First-principles data

Formula & Case & Method & Remark & Result \\
\hline
OSG network (SiCOH) of composition Si$_{27}$C$_{18}$O$_{45}$H$_{54}$ with 1.5 silicon atoms per CH3 group & one Kr atom, deepest energy well in a single cell, centered 3.06 Å from the closest atom of the undisturbed matrix, with a closest contact of 3.27 Å between Kr and H & rev-vdW-DF2 on r²SCAN+rVV10 geometries & not checked against measurements; the glass is a bond-switching model & E(host + dissolved gas) − E(host) − E(free gas) -0.24 eV \\
dissociation of adsorbed CHNH$_2$ into adsorbed CNH$_2$ and H on the Al/Co-terminated CoAl(110) surface & - & rev-vdW-DF2 & not checked against measurements & ΔE$_r$ (each adsorbed species calculated separately) -1.00 eV \\
amorphous SiO$_2$ with 4.1×10¹⁴ OH/cm² & reaction O-H* + SiMe2(NMe2)2 → O-SiMe2(NMe2)* + HNMe2 (first ligand exchange), surface cell area 1.45 nm² & RPBE//r²SCAN+rVV10 & r2SCAN+rVV10 missed its lab check on barriers; a higher saddle may lie on the way; one patch of a glass that a learned potential made; the saddle covers only a later part of the step & reaction barrier referenced to the starting point of the path 0.85 eV; transition-state energy relative to the separated reactants 1.13 eV \\
gaseous LaCl2(SMe) & name: dichloro(methanethiolato)lanthanum & ωB97X-D3(BJ) & - & ZPE 1.110 eV; lowest normal-mode frequency (harmonic) 17 cm⁻¹; highest ν$_{harm}$ 3172 cm⁻¹ \\
*WCl$_5$ + *SiCl$_3$ → *WCl$_4$ + *SiCl$_4$ on Si-terminated tetragonal-phase WSi$_2$(112) & - & rev-vdW-DF2 & this method missed its lab check; the saddle is mainly another motion than the bond's breaking; a reactant or product has no intact minimum; further bonds break past the saddle & E$_a$ relative to separately adsorbed reactants 1.05 eV \\
an isolated pair of neutral N and Cs atoms & lowest electronic state found, the interaction energy over the bare nuclei's repulsion & scalar-relativistic r²SCAN & not checked against measurements & Coulomb screening factor for atoms 1.8 Å apart 0.000211; Coulomb screening factor for atoms 2 Å apart -0.000104; Coulomb screening factor for atoms 2.2 Å apart -0.000411 \\
InGaZnO$_4$ in the amorphous state & O atom (bonded to 1 In, 2 Ga and 1 Zn; 2.71 Å from the defect) at an O vacancy holding one H (charge -1; as H on metal; the missing O was bonded to 2 In and 1 Ga; nearest metals In at 1.9 Å, In at 2.5 Å, Ga at 3.1 Å, Ga at 3.7 Å and Ga at 3.8 Å) & r2SCAN & such values missed their lab check; a learned potential made the glass; it may ionize in a larger cell; metals trap two of the electrons, and in HSE06 such forms are almost never as stable as charge +1 & electric quadrupole coupling constant C_Q of the O-17 nucleus 3.35 MHz; asymmetry η$_Q$ of the quadrupole coupling tensor 0.72 \\
gas-phase reaction SrCp2 + HF → SrCpF + CpH & - & PBE0-D3(BJ) & not checked against measurements & reaction enthalpy at 298 K 3.4 kJ/mol; entropy of reaction, ΔS$_{rxn}$ (T = 298 K, P = 1 bar) 22 J/(mol K) \\